When the HgAg2GeS2Te2 (1 1 0) surface (Fmm2) (9.0 Å film) is calculated with hybrid DFT (HSE06) (remark: doubtful: the cells may differ in a second way, such as a distortion that only some of them made, so their differences needn't come from the stated change), the theoretical lowest direct bandgap is 1.909 eV.